Computed values

scalar-relativistic PBE0 run on pair of neutral O and W atoms in vacuum, energies in the center-of-mass system, collision at zero impact parameter, lowest state found (remark: not checked against measurements; lacks spin-orbit coupling, which matters here) finished: apsis of the collision at 1 eV = 1.300 angstrom, apsis of the collision at 3 eV = 1.268 angstrom, apsis of the collision at 10 eV = 1.189 angstrom, apsis of the collision at 30 eV = 1.058 angstrom, apsis of the collision at 100 eV = 0.863 angstrom